Ca$_{2}$CdI$_{6}$ [C2/m, No. 12] by rVV10 (remark: without LO-TO splitting) → top optical phonon 203 cm-1
bismuth pyrotitanate [C2/m, No. 12] by PBEsol (remark: without LO-TO splitting) → top optical phonon 827 cm-1
CdZn2SSe2 [I-4m2] by Stillinger-Weber (force field) (remark: without LO-TO splitting) → top optical phonon 424 cm-1
V$_{4}$W$_{3}$Cr [P4/mmm, No. 123] by PBEsol (remark: without LO-TO splitting) → top optical phonon 335 cm-1
Hf$_{3}$RhPd$_{2}$Al$_{3}$ [P$\bar{6}$2m, No. 189] by PET-OMAD-S (machine-learned potential) (remark: without LO-TO splitting) → top optical phonon 313 cm-1
TaIrNiZn [I-4m2] by PBEsol (remark: without LO-TO splitting) → top optical phonon 222 cm-1
Sc$_{4}$InBiN$_{2}$ [P$\bar{6}$m2, No. 187] by PET-MAD-S 1.6 (machine-learned potential) (remark: without LO-TO splitting) → top optical phonon 442 cm-1
Sr$_{2}$PtAl [R3m, No. 160] by PBEsol (remark: without LO-TO splitting) → top optical phonon 305 cm-1
MgNb$_{2}$S$_{4}$ [Pnnm, No. 58] by MACE-MPA-0 (machine-learned potential) (remark: without LO-TO splitting) → top optical phonon 395 cm-1
Cs2CuAuCl6 [I4/mmm] by PBEsol (remark: without LO-TO splitting) → top optical phonon 374 cm-1
Sc$_{7}$Co$_{2}$Se$_{2}$ [Imm2, No. 44] by MACE-MPA-0 (machine-learned potential) (remark: without LO-TO splitting) → top optical phonon 235 cm-1
Co$_{7}$Pt$_{3}$ [C2/m, No. 12] by r2SCAN (remark: without LO-TO splitting) → top optical phonon 246 cm-1